amorphous Ga-Zn oxide (Ga:Zn = 1:1), Zn atom (bonded to 4 O; 2.51 Å from the defect) at interstitial H (charge -1; as a hydroxyl; nearest metals Zn at 2.4 Å, Zn at 2.5 Å, Ga at 2.6 Å, Zn at 2.7 Å and Ga at 2.9 Å) / LAK on r2SCAN geometries (remark: such values missed their lab check; a learned potential made the glass; metals trap two of the electrons) / quadrupole coupling C_Q of ⁶⁷Zn: 24.8 MHz
amorphous Ga-Zn mixed oxide with a molar Ga-to-Zn ratio of 2:1, Zn atom (bonded to 4 O at 1.91 to 2.13 Å), pristine, quenched model 6 / r2SCAN with semicore states (remark: such values missed their lab check; a learned potential made the glass; the sign means little, as η is near 1) / quadrupole coupling C_Q of ⁶⁷Zn: 35.0 MHz
amorphous In-Ga-Zn oxide (In:Ga:Zn = 1:4:1), Zn atom (bonded to 5 O; 2.80 Å from the defect) at interstitial H (charge -1; as H on metal; nearest metals Ga at 1.6 Å, Ga at 1.8 Å, Zn at 2.8 Å, Ga at 3.1 Å and In at 3.2 Å) / LAK on r2SCAN geometries (remark: such values missed their lab check; a learned potential made the glass; usually not the lowest form at this charge) / quadrupole coupling C_Q of ⁶⁷Zn: 14.9 MHz
amorphous In-Zn oxide (In:Zn = 1:3), Zn atom (bonded to 4 O at 1.93 to 2.06 Å), defect-free, quenched sample 5 / r2SCAN with semicore states (remark: such values missed their lab check; a learned potential made the glass) / quadrupole coupling C_Q of ⁶⁷Zn: 30.2 MHz
amorphous Ga-Zn mixed oxide with a molar Ga-to-Zn ratio of 1:5, Zn atom (neighbours O at 1.90, 1.95 and 2.09 Å; H at 1.64 Å; nearest metal Zn at 2.92 Å; 1.64 Å from the defect) at an O vacancy holding one H (charge +1; as H on metal; the missing O was bonded to 5 Zn; nearest metals Zn at 1.9 Å, Zn at 2.3 Å, Zn at 2.3 Å, Zn at 2.4 Å and Zn at 2.7 Å) / LAK on r2SCAN geometries (remark: such values missed their lab check; a learned potential made the glass) / quadrupole coupling C_Q of ⁶⁷Zn: 26.6 MHz / field-gradient asymmetry η: 0.31
amorphous In-Zn mixed oxide with a molar In-to-Zn ratio of 1:5, Zn atom (with a share of the trapped electrons; neighbours O at 1.92, 1.95 and 2.29 Å; nearest metal Zn at 2.43 Å; 2.55 Å from the defect) at interstitial H (charge -1; as a hydroxyl; nearest metals Zn at 2.4 Å, Zn at 2.4 Å, Zn at 2.5 Å, Zn at 2.6 Å and Zn at 2.6 Å) / r2SCAN (remark: such values missed their lab check; a learned potential made the glass; it may ionize in a larger cell; metals trap two of the electrons, and in HSE06 such forms are almost never as stable as charge +1; includes a lasting rearrangement of the glass) / quadrupole coupling C_Q of ⁶⁷Zn: 33.5 MHz / field-gradient asymmetry η: 0.48
amorphous Ga-Zn oxide (Ga:Zn = 1:2), Zn atom (bonded to 4 O at 1.92 to 2.09 Å), defect-free, quenched sample 6 / r2SCAN with semicore states (remark: such values missed their lab check; a learned potential made the glass) / quadrupole coupling C_Q of ⁶⁷Zn: 36.8 MHz
amorphous indium gallium zinc oxide with an atomic ratio of In:Ga:Zn = 2:1:3, Zn atom (neighbours O at 1.97, 1.99 and 2.06 Å; H at 1.63 Å; nearest metal Zn at 2.81 Å; 1.63 Å from the defect) at interstitial H (charge -1; as H on metal; nearest metals Zn at 1.6 Å, Zn at 1.7 Å, Zn at 2.8 Å, Zn at 2.8 Å and Ga at 3.0 Å) / HSE06 on r2SCAN geometries (remark: such values missed their lab check; a learned potential made the glass; usually not the lowest form at this charge) / quadrupole coupling C_Q of ⁶⁷Zn: 15.5 MHz / field-gradient asymmetry η: 0.13
amorphous indium gallium zinc oxide with an atomic ratio of In:Ga:Zn = 2:3:1, Zn atom (bonded to 4 O at 1.95 to 2.05 Å), pristine, quenched model 7 / LAK on r2SCAN geometries (remark: such values missed their lab check; a learned potential made the glass) / quadrupole coupling C_Q of ⁶⁷Zn: -11.6 MHz
amorphous In-Zn mixed oxide with a molar In-to-Zn ratio of 1:1, Zn atom (bonded to 3 O; to 4 O without the defect; 2.45 Å from the defect) at interstitial H (charge +1; as a hydroxyl; nearest metals Zn at 2.5 Å, In at 2.6 Å, In at 2.6 Å, In at 2.7 Å and In at 3.1 Å) / LAK on r2SCAN geometries (remark: such values missed their lab check; a learned potential made the glass; includes a lasting rearrangement of the glass) / quadrupole coupling C_Q of ⁶⁷Zn: 58.7 MHz
amorphous indium gallium zinc oxide with an atomic ratio of In:Ga:Zn = 5:1:6, Zn atom (bonded to 4 O; to 5 O without the defect; 2.62 Å from the defect) at interstitial H (charge -1; as H on metal; nearest metals Zn at 1.6 Å, In at 2.0 Å, Zn at 2.4 Å, Zn at 2.6 Å and Zn at 3.2 Å) / LAK on r2SCAN geometries (remark: such values missed their lab check; a learned potential made the glass; usually not the lowest form at this charge; includes a lasting rearrangement of the glass) / quadrupole coupling C_Q of ⁶⁷Zn: 15.0 MHz
amorphous In-Zn mixed oxide with a molar In-to-Zn ratio of 1:2, Zn atom (bonded to 4 O; 3.92 Å from the defect) at an O vacancy with two H 4.1 and 4.2 Å away (charge 0; as two H on metals; the missing O was bonded to 4 In; the metals nearest to the vacant site are In at 2.3 Å, In at 2.6 Å, In at 2.6 Å, In at 2.8 Å and Zn at 3.0 Å) / LAK on r2SCAN geometries (remark: such values missed their lab check; a learned potential made the glass; the sign means little, as η is near 1) / quadrupole coupling C_Q of ⁶⁷Zn: 15.9 MHz
amorphous indium gallium zinc oxide with an atomic ratio of In:Ga:Zn = 5:1:3, Zn atom (bonded to 5 O; 2.53 Å from the defect) at interstitial H (charge -1; as H on metal; nearest metals In at 1.8 Å, In at 2.0 Å, Zn at 2.5 Å, Zn at 2.7 Å and In at 2.9 Å) / HSE06 on r2SCAN geometries (remark: such values missed their lab check; a learned potential made the glass; usually not the lowest form at this charge) / quadrupole coupling C_Q of ⁶⁷Zn: -13.1 MHz
amorphous indium gallium zinc oxide with an atomic ratio of In:Ga:Zn = 1:3:6, Zn atom (bonded to 4 O at 1.93 to 2.07 Å), pristine, quenched model 6 / LAK on r2SCAN geometries (remark: such values missed their lab check; a learned potential made the glass; the sign means little, as η is near 1) / quadrupole coupling C_Q of ⁶⁷Zn: 18.2 MHz
amorphous In-Ga-Zn oxide (In:Ga:Zn = 2:1:2), Zn atom (bonded to 4 O; 3.65 Å from the defect) at an O vacancy (charge +2; the missing O was bonded to 2 In and 1 Ga; nearest metals Ga at 2.0 Å, In at 2.4 Å, In at 2.4 Å, Zn at 3.1 Å and Ga at 3.3 Å) / r2SCAN (remark: such values missed their lab check; a learned potential made the glass) / quadrupole coupling C_Q of ⁶⁷Zn: 15.9 MHz / field-gradient asymmetry η: 0.64
amorphous In-Zn mixed oxide with a molar In-to-Zn ratio of 2:1, Zn atom (bonded to 4 O; 3.56 Å from the defect) at an O vacancy (charge 0; the missing O was bonded to 2 In and 1 Zn; nearest metals In at 1.5 Å, In at 1.9 Å, Zn at 2.1 Å, Zn at 3.6 Å and In at 3.6 Å) / LAK on r2SCAN geometries (remark: such values missed their lab check; a learned potential made the glass; includes a lasting rearrangement of the glass) / quadrupole coupling C_Q of ⁶⁷Zn: 29.5 MHz
amorphous indium gallium zinc oxide with an atomic ratio of In:Ga:Zn = 10:1:1, Zn atom (bonded to 4 O; 3.80 Å from the defect) at an O vacancy holding one H (charge +1; as H on metal; the missing O was bonded to 3 In and 1 Ga; nearest metals Ga at 1.8 Å, In at 2.2 Å, In at 2.5 Å, In at 2.8 Å and In at 3.6 Å) / LAK on r2SCAN geometries (remark: such values missed their lab check; a learned potential made the glass; the structure isn't a minimum in HSE06) / quadrupole coupling C_Q of ⁶⁷Zn: 27.3 MHz
amorphous indium gallium zinc oxide with an atomic ratio of In:Ga:Zn = 1:3:2, Zn atom (bonded to 4 O; 3.72 Å from the defect) at interstitial H (charge -1; as H on metal; nearest metals Ga at 1.8 Å, In at 1.9 Å, Ga at 3.1 Å, Ga at 3.3 Å and Ga at 3.3 Å) / HSE06 on r2SCAN geometries (remark: such values missed their lab check; a learned potential made the glass; usually not the lowest form at this charge; includes a lasting rearrangement of the glass) / quadrupole coupling C_Q of ⁶⁷Zn: 23.3 MHz
amorphous InGaZnO4 generated with a cooling rate of 3 K/ps, Zn atom (bonded to 4 O at 1.92 to 2.05 Å), pristine, quenched model 6 / r2SCAN with semicore states (remark: such values missed their lab check; a learned potential made the glass) / quadrupole coupling C_Q of ⁶⁷Zn: 38.2 MHz